Calculated properties

* methylated a-SiO2 representing SiOCH, with surface densities of 2.8 nm⁻² for Si-CH3 and 1.4 nm⁻² for OH, bis(N,N'-diisopropylacetamidinato)cobalt adsorbed, 1.45 nm² cell: r2SCAN+rVV10 (remark: not checked against measurements; one patch of a glass that a learned potential made; the slab may have a lower form) molecular adsorption energy (negative if bound) -1.10 eV
* bare W(110) surface, tris(acetylacetonato)ruthenium adsorbed, 1.48 nm² cell: RPBE//r2SCAN+rVV10 (remark: not checked against measurements; crowded by its periodic images; the adsorbed molecule has a nearly broken bond) molecular adsorption energy (negative if bound) -2.21 eV
* TiN(100) (clean surface), bis(ethylcyclopentadienyl)ruthenium adsorbed on a full inhibitor layer of 1,3-diisopropylimidazol-2-ylidene (bound by IiPr → C9H15N2* + ½ H2; 1.7 per nm²), less one molecule per cell,, 1.78 nm² cell: r2SCAN+rVV10 (remark: not checked against measurements; its electronic state is in doubt) molecular adsorption energy (negative if bound) -1.18 eV
* non-crystalline HfO2 with 6.7 surface OH groups per square nanometer, (cyclopentadienyl)trimethoxohafnium adsorbed on a full inhibitor layer of acetic acid (bound by AcOH + OH* → C2H3O2* + H2O; 6.7 per nm²), 1.19 nm² cell: HSE06-D3(BJ)//r2SCAN+rVV10 (remark: not checked against measurements; one patch of a glass that a learned potential made) molecular adsorption energy (negative if bound) -0.85 eV
* bare Cu(111) surface, (1-ethyl-1,4-cyclohexadiene)(ethylbenzene)ruthenium adsorbed on a full inhibitor layer of butanethiol (bound by BuSH → C4H9S* + ½ H2; 6.1 per nm²), less one molecule per cell,, 1.48 nm² cell: r2SCAN+rVV10 (remark: not checked against measurements) molecular adsorption energy (negative if bound) -0.68 eV
* bare Ru(0001) surface, (cyclopentadienyl)tris(dimethylamido)hafnium adsorbed on a full inhibitor layer of 1-octanethiol (bound by OctSH → C8H17S* + ½ H2; 5.7 per nm²), 1.57 nm² cell: r2SCAN+rVV10 (remark: not checked against measurements) molecular adsorption energy (negative if bound) -0.52 eV